1. α-quartz silicon(IV) oxide, Zr_Si-Hf_Si associate, charge -1, spin 1/2, about C1 symmetry, nucleus: O with 1 Si at 1.59 Å and 1 Hf at 1.95 Å, 4.65 Å from the atom with the most spin: PBEsol on HSE06 geometries (remark: a lower, rearranged state exists) isotropic ¹⁷O hyperfine coupling a -24.0 MHz, axial ¹⁷O hyperfine coupling b (A∥ = a + 2b) -2.99 MHz, quadrupole coupling eQVzz/h of ¹⁷O -2.62 MHz, net spin on the atom (in its Voronoi cell) 0.021 electrons
2. ordered Ga0.875Al0.125As (F-43m, no. 216), Ir_Ga, ordered alloy, Wyckoff position 4a, coordinated by 4 As at an average distance of 2.46 Å: hybrid DFT (HSE06) zero phonon line (electron capture at charge +1) 0.83 eV
3. adsorbed Co monomer at a type-B step (triangular microfacet) on Zn(0001): transition-state theory on r2SCAN+rVV10 (remark: this method missed its lab check on barriers; the adatom is metastable, as it's lower once it enters or rearranges the surface; probably depends on the cell's size; the prefactor is assumed, and may be tenfold off) rate per path of hopping on the terrace (25 °C) 4e+09 s⁻¹, rate per path of hopping on the terrace (100 °C) 2.2e+10 s⁻¹, rate per path of hopping on the terrace (250 °C) 1.6e+11 s⁻¹, rate per path of hopping on the terrace (400 °C) 5.4e+11 s⁻¹
4. clean rhodium (111) surface, ordered monolayer of the carboxylic acid C9H18O2 (R-COOH → RCOO* + ½ H2, R = octyl): rev-vdW-DF2 (remark: not checked against measurements; a small difference, which magnifies errors) reaction energy per added molecule (on going from 4.02 to 4.60 per nm², negative if favourable) -1.4 eV, reaction energy per added molecule (on going from 4.60 to 5.36 per nm², negative if favourable) -1.3 eV
5. reaction Ru(hfac)2(CO)2(g) + 2 AlH3(N(CH3)3)(g) → Ru(s) + 2 AlH2(hfac)(g) + 2 N(CH3)3(g) + 2 CO(g) + H2(g), hfac: hexafluoroacetylacetonate: ωB97M-V with measured sublimation enthalpies (remark: this method missed its lab check) reaction enthalpy at 298 K -1.12 eV
6. HI adsorbed on Ir(111) precovered with 7.8 CO per nm², 1.03 nm² cell: optB88-vdW//rev-vdW-DF2 (remark: the same calculation in rev-vdW-DF2 missed its lab check on clean surfaces; the layer rearranges into a higher form than its reference, and a lower one may exist; an adsorbed state may be short-lived) adsorption energy (negative if bound) -0.34 eV, change in adsorption energy from the clean surface (positive if weaker) 0.36 eV
7. hexagonal La2O3 (P-3m1), Al on La's site next to Ge on La's site, charge -3, at a 4-fold site of O, C1 symmetry, local vibrational mode: the 3rd highest of 4: RPBE at r2SCAN's lattice (remark: its lab check passed, but had no case like this) harmonic wavenumber 645 cm-1
8. the reaction CH3CH(CH3)OH* → CH3CH(CH3)O* + H* on Mo(110) precovered with 1.7 PhEt per nm², 1.75 nm² cell, PhEt: ethylbenzene: r2SCAN+rVV10//rev-vdW-DF2 (remark: the same calculation in rev-vdW-DF2 missed its lab check on clean surfaces' barriers; the search may have missed a lower arrangement of the layer; any barrier to entering the layer is left out) energy of the transition state relative to the gas-phase reactant -0.67 eV
9. W segregated at the Σ3 (112)[1-10] symmetric tilt grain boundary in fcc Cu, solute coverage of one atom per 0.63 nm²: DFT (r2SCAN) (remark: this method missed its lab check) segregation energy from a substitutional site in bulk Cu (negative if bound) (most stable site) -0.21 eV
10. surface step CH3NCH* → CH3N* + CH* on Al-terminated ZrAl3(110) with the D0₂₃ structure: optB88-vdW//rev-vdW-DF2 (remark: not checked against measurements) reaction energy (each species adsorbed separately) -0.78 eV
11. amorphous oxide with a metal composition of In:Ga:Zn = 1:3:6, Zn atom (neighbours O at 1.90, 1.91, 1.92 and 2.33 Å; nearest metal Zn at 2.76 Å; 2.14 Å from the defect) at an O vacancy (charge +2; the missing O was bonded to 1 Ga and 3 Zn; nearest metals Zn at 2.0 Å, Zn at 2.1 Å, Zn at 2.1 Å, Ga at 2.5 Å and Zn at 3.2 Å): DFT (r2SCAN) (remark: not checked against measurements; a learned potential made the glass; without the cell's charged background, about 0.2 eV higher per unit of positive charge; with the core hole its sign may differ) initial-state Zn 1s binding-energy shift (relative to its element's mean in the defect-free film) 0.19 eV, initial-state Zn 1s binding-energy shift (relative to the same atom without the defect) -0.48 eV
12. germanium (Ge), H_i-C_Ge associate, at the measured lattice, charge 0, C3v symmetry, local vibrational mode: the 3rd highest of 4, 2-fold degenerate: DFT (r2SCAN) harmonic wavenumber 540 cm-1, harmonic wavenumber (64-site cell, one k-point) 544 cm-1, harmonic wavenumber (D in place of the defect's H) 515 cm-1, harmonic wavenumber (¹³C in place of ¹²C at the defect's C) 522 cm-1
13. rhombohedral LaAlO3 (R-3c), N on O's site next to a vacancy of O, in its lowest form at each charge: hybrid DFT (HSE06) (remark: rough, as the host's stress is far from linear; not checked against measurements) pressure coefficient of the transition level's height above the valence band (0/-1) 1 meV/GPa, pressure coefficient of the transition level's depth below the conduction band (0/-1) -10 meV/GPa
14. gaseous BHEt, name: ethylhydridoboron: G0W0@ωB97X-D3(BJ)//ωB97X-D3(BJ) (remark: not checked against measurements) binding energy of occupied level 7 (counted from the highest, with levels of like energy grouped) 15.6 eV, binding energy of occupied level 8 (counted from the highest, with levels of like energy grouped) 15.9 eV, binding energy of occupied level 9 (counted from the highest, with levels of like energy grouped) 16.5 eV, binding energy of occupied level 10 (counted from the highest, with levels of like energy grouped) 21.0 eV, binding energy of occupied level 11 (counted from the highest, with levels of like energy grouped) 24.5 eV
15. bare W(110) surface, Si atom (in C8H21N2Si; bonded to 2 H and 2 N, and to 2 W of the surface) of reacted SiH2(NEt2)2 (split into C8H21N2Si (on W) and H (on W)), surface coverage 0.67 nm⁻²: r2SCAN+rVV10 (remark: other products may be lower) shortest bond length Si-H 1.70 Å, longest bond length Si-H 1.71 Å, shortest bond length Si-N 1.72 Å, longest bond length Si-N 1.85 Å, bond length Si-W (to the surface) 2.52 Å, height above the adsorbate-free surface's top heavy atom 2.1 Å
16. zircon (ZrSiO4), V_O, charge +1, spin 1/2, about Cs symmetry, nucleus: O with 1 Si at 1.66 Å and 2 Zr at 2.16 to 2.27 Å, 3.92 Å from the atom with the most spin: PBEsol on HSE06 geometries (remark: this charge is never the stable one) isotropic ¹⁷O hyperfine coupling a -4.43 MHz, axial ¹⁷O hyperfine coupling b (A∥ = a + 2b) -1.30 MHz, net spin on the atom (in its Voronoi cell) 0.030 electrons